DFT results

r²SCAN+rVV10 run on Rb3AuSn4 in Imm2 finished: density = 4.96 g/cm³, energy above competing phases = 32 meV/atom, cohesive energy = 2.84 eV/atom
DFT-r2SCAN run on CoNi4Ga6 in P4/mmm finished: density = 8.49 g/cm³, energy above competing phases = 81 meV/atom, cohesive energy = 3.98 eV/atom, states at Fermi level = 0.52 per eV per atom
DFT-r2SCAN run on Pd3HgTlSe2 in R-3m finished: density = 10.14 g/cm³, energy above competing phases = 7 meV/atom, cohesive energy = 3.20 eV/atom, states at Fermi level = 0.44 per eV per atom
DFT-r2SCAN run on BaZnB2O5 in C2 finished: density = 4.27 g/cm³, energy above competing phases = 3 meV/atom, cohesive energy = 5.96 eV/atom